Simulation summary

hexagonal NbMoCo₆ in P6̄m2, no. 187 was studied in r2SCAN+rVV10 (remark: doubtful: it includes the strain energy of another functional's geometry), where its formation energy equals 0.0 eV/atom.